clean Ge(001)-2×1, reaction SnH4(g) → SnH3* + H* (dissociative adsorption) at the two atoms of one dimer (bare Ge and bare Ge), 2.56 nm² cell by r2SCAN+rVV10 -> transition-state interatomic distance of the Sn–Ge bond made in the reaction 3.08 Å, transition-state interatomic distance of the H–Ge bond made in the reaction 1.67 Å, TS bond length of the Sn–H bond that is cleaved 1.98 Å, lower bound on the imaginary mode frequency at the first-order saddle point 80 cm-1